First-principles data

formula, space group, case, theory, remark, result
a free-standing (112) film of 6 cation layers cut from anatase (I41/amd) TiO2, -, with 1 × (O added as a peroxide) on each face per 29 Å² cell, r2SCAN+rVV10, not checked against measurements, "effective coordination number in cation layer 1 (counted from the surface, mean of both faces) 5.1; effective coordination number in cation layer 2 (counted from the surface, mean of both faces) 5.9; effective coordination number in cation layer 3 (counted from the surface, mean of both faces) 5.9"
pristine NiSi(010) in the Pnma setting with b as the smallest lattice parameter, -, "surface Si atom (bonded to 4 Ni and Si, and to Cl of the adsorbate; 0.1 Å above the adsorbate-free surface's top heavy atom; one of 2 alike) beside reacted SOCl2 (split into OS (on Ni and Si) and 2 × Cl (on Si)), θ = 0.89 nm⁻²", RPBE ΔSCF on r2SCAN+rVV10 geometries, "its lab check passed, but had no case like this; the thin slab distorts; the surface is metastable, as it has a lower form; other products may be lower", "core-level Si 2p3/2 binding energy (from the Fermi level, calibrated to one measured line) 99.85 eV; core-level Si 2p3/2 binding-energy shift (relative to the substrate's own line) 0.18 eV"
"β-Si₃N₄(0001) (NH₂: 6.0 nm⁻², NH: 6.0 nm⁻²)", -, "band of the twist of NH2 bonded to two Si (mixed with the Mo-N stretch of N bonded to Mo and Si; the higher in wavenumber of 2 such; one mode per cell) at the reacting site after the step N-MoF5* + NH3 → N-MoF4(NH2)* + HF (earlier: MoF6 binds at N-H and loses F as HF; one surface proton had also moved), cell area 1.5 nm²", PBEsol, not checked against measurements; the product may have lower forms, "infrared intensity (per cell, field normal to the surface) 28 km/mol"
low-density non-crystalline InGaZnO₄ (mass density 4.75 g/cm³), -, "Ga atom (neighbours O at 1.82, 1.83 and 1.90 Å; nearest metal In at 2.99 Å; 1.85 Å from the defect) at an O vacancy (charge +1; the missing O was bonded to 1 In and 1 Ga; nearest metals Ga at 1.9 Å, In at 1.9 Å, In at 3.2 Å, Zn at 3.5 Å and Zn at 3.9 Å)", HSE06 on r2SCAN geometries, not checked against measurements; a learned potential made the glass; this method's Ga and In couplings were 30 to 70% too small in two measured radicals; the isotropic part lacks core polarization; this form is never the stable one in HSE06, isotropic ⁶⁹Ga hyperfine coupling 984 MHz; principal ⁶⁹Ga hyperfine value (smallest in size) 929 MHz; principal ⁶⁹Ga hyperfine value (middle in size) 930 MHz; principal ⁶⁹Ga hyperfine value (largest in size) 1093 MHz
additional Cd atom in organosilicate glass (SiCOH) with a 25% fraction of CH₂ bridging groups, -, "in charge state +1, E_F = (E_VBM + E_CBM)/2, averaged over the most favourable site per cell", r2SCAN+rVV10 on r2SCAN geometries, not checked against measurements; the glass is a bond-switching model, solution energy (against bulk Cd) 2.22 eV; solution energy (against a free Cd atom) 0.89 eV
GaN(0001) under −1.5% lateral strain with an adlayer of hydrogen outside the reaction site, -, "reaction NH2* + H* → NH3(g) (recombinative desorption) at two neighbouring top atoms (Ga-NH2 and Ga-H), θ_H = 0.75 ML, cell area 1.02 nm²", transition-state theory on RPBE//r2SCAN+rVV10, r2SCAN+rVV10 missed its lab check on barriers; the products lie above the transition state; the surface rearranged as it relaxed, log10 of the rate constant of crossing the barrier in s⁻¹ (700 °C) 6.5; log10 of the rate constant of crossing the barrier in s⁻¹ (900 °C) 7.7; log10 of the rate constant of crossing the barrier in s⁻¹ (1100 °C) 8.6
Si₄₀O₇₀ model of amorphous SiOₓ with x = 1.75, -, "one H2 molecule, diffusion bottleneck of a single cell, in an Si7O6 ring, centered 2.45 Å from the closest atom of the guest-free glass, closest contact d(H–O) = 2.58 Å", rev-vdW-DF2 on r2SCAN+rVV10 geometries, not checked against measurements; the glass is a bond-switching model, "barrier to permeation (highest point of the easiest path through the glass, relative to the free gas) 0.13 eV; barrier to diffusion (highest point of the easiest path through the glass, relative to the lowest site) 0.27 eV"
"hydroxylated wurtzite ZnO(0001), with 5.6 bridging OH per nm²", -, "reaction OH* + BuSH → SBu* + H2O (BuSH = butanethiol), 1.08 nm² cell", r2SCAN+rVV10, the polar slab has an unscreened field, length of the new Zn-S bond in the product 2.27 Å
gaseous W(C2H4)(CO)5⁻, -, "doublet, anion of: pentacarbonyl(ethylene)tungsten", ωB97X-D3(BJ), the ion is at best metastable, Hirshfeld charge on the W atom 0.06 e; Hirshfeld charge on the ethylene ligand -0.29 e; least positive Hirshfeld charge on one carbonyl ligand -0.24 e; most positive Hirshfeld charge on one carbonyl ligand -0.09 e; Hirshfeld spin population on the W atom -0.01; Hirshfeld spin population on the ethylene ligand 0.25
copper, "Fm3̄m, #225", "bound vacancy–argon pair, 1 bar Ar, equilibrium vacancies, compound phases excluded", r2SCAN+rVV10 on rescaled r2SCAN geometries, not checked against measurements, log10 of the solubility in Ar atoms per host atom (100 °C) -88.1; log10 of the solubility in Ar atoms per host atom (400 °C) -51.7; log10 of the solubility in Ar atoms per host atom (800 °C) -34.7
coincidence interface of Rh(111) with TiN(001), -, "16:11 heterointerface supercell, azimuthal angle 4.3°, misfit strain of 2.4% and -0.8% accommodated in TiN", r2SCAN, an idealized interface, shortest Rh-N distance across the interface 2.12 Å; shortest Rh-Ti distance across the interface 2.45 Å
quartz (silicon dioxide), "P3₂21, #154", "carbon-tin pair (C_Si–Sn_Si), charge 0, atom: Sn with 4 O at 1.92 to 1.95 Å, part of the defect", PBEsol ΔSCF on r2SCAN geometries, "such values missed their lab check, which had only other elements", core-level Sn 3d binding-energy shift (relative to Sn on Si's site at charge 0) 0.13 eV
In₃S₄, "Fd3̄m, #227", r2SCAN lattice parameters and atomic positions, r2SCAN + SOC, -, mean Fermi velocity 6.10 ×10⁵ m/s
molybdenum monophosphide, "P6̄m2, #187", "hydrogen in an interstitial position, 1 bar H₂ atmosphere, in the absence of compound formation", r2SCAN+rVV10 on rescaled r2SCAN geometries, not checked against measurements, log10 of the solubility in H atoms per host atom (100 °C) -10.4; log10 of the solubility in H atoms per host atom (400 °C) -7.4; log10 of the solubility in H atoms per host atom (800 °C) -6.1
gas-phase dissociation AlMe2(GeH3) → AlMe2 + GeH3, -, -, r2SCAN-D4//ωB97X-D3(BJ), not checked against measurements, bond dissociation energy at 0 K 2.83 eV
gaseous AsBr2, -, name: arsenic dibromide, PBE0-D3(BJ)//ωB97X-D3(BJ), not checked against measurements, vertical ionization energy 8.51 eV; adiabatic ionization energy 8.41 eV; vertical electron affinity 1.61 eV
polar orthorhombic (Pca21) ZrO₂ with Y on 6.25% of the cation sites and F on 3.12% of the anion sites, -, "unstressed, disorder represented by a single Zr₃₀Y₂O₆₂F₂ quasirandom cell", HSE06 on r2SCAN+rVV10 geometries, not checked against measurements, theoretical band gap (counting any defect levels) 5.54 eV
gas-phase ion-pair formation e⁻ + Si(OMe)3(OiPr) → Si(OMe)3⁻ + OiPr⁺ (rearranged) + e⁻, -, -, ωB97M-V//ωB97X-D3(BJ), not checked against measurements, thermochemical threshold energy at 0 K 9.49 eV
"Si(100)-(2×1), with one NH2 and one H on each dimer, and every NH2 on the same side of the row", -, "reaction N-H* + Si2Cl6 → N-Si(SiCl3)Cl2* + HCl (first ligand exchange; SiCl3 = trichlorosilyl), 1.18 nm² cell", transition-state theory on HSE06-D3(BJ)//r2SCAN+rVV10 with a ωB97M-V cluster correction, r2SCAN+rVV10 missed its lab check on barriers; the products lie above the transition state, "log10 of the rate constant of crossing the barrier in s⁻¹ (from the adsorbed state, 300 °C) 10.3; log10 of the rate constant of crossing the barrier in s⁻¹ (from the adsorbed state, 400 °C) 10.6"
amorphous InGaZnO_x (In/Ga/Zn molar ratio 1/1/4), -, "O atom (bonded to 4 Zn at 1.93 to 2.03 Å), quenched structure 2, no defects", r2SCAN, such values missed their lab check; a learned potential made the glass, quadrupole coupling C_Q of ¹⁷O 2.38 MHz; field-gradient asymmetry η 0.25
H elimination from adsorbed cyclo[CH(SiH₂)CHCHCHCH] to adsorbed cyclo[CH(SiH)CHCHCHCH] plus adsorbed H on the Si-terminated NiSi₂(111) surface, -, -, rev-vdW-DF2, "this method missed its lab check; the saddle has no imaginary mode on a rigid slab; the barrier may be too low, as DFT didn't follow the whole path", activation barrier from the adsorbed reactant 0.91 eV
amorphous InZnO_x (In/Zn = 5/1), -, "O atom (bonded to 4 In at 2.17 to 2.29 Å), quenched structure 2, no defects", r2SCAN, such values missed their lab check; a learned potential made the glass, quadrupole coupling C_Q of ¹⁷O 2.71 MHz; field-gradient asymmetry η 0.30
Sc(CH3NC(CH3)NCH2) adsorbed on Al/Sc-terminated Al3Sc(111) precovered with 12.1 N per nm², -, surface cell area 1.16 nm², rev-vdW-DF2, the surface itself rearranges; the layer rearranges into a lower form than its reference; the layer has a lower arrangement that the search missed; may include a further rebuilding of the surface, Sc-N bond length within the adsorbate 2.20 Å
"bare θ-TaN(0001), ending in Ta", -, -, PBEsol ΔSCF on r2SCAN+rVV10 geometries, "its lab check passed, but had no case like this; its calibration, in a metal, may not carry over", "core-level Ta 4f7/2 binding energy (interior line, in the bulk, from the Fermi level, calibrated to one measured line) 23.30 eV"